* (001)-oriented rutile VO2 surface (space group P42/mnm, tetragonal), 5.7 Å thick: GGA-PBE mean distance to the nearest neighbour 1.782 Å, distance between the film's outermost nuclei 4.490 Å, shortest distance between two atoms 1.750 Å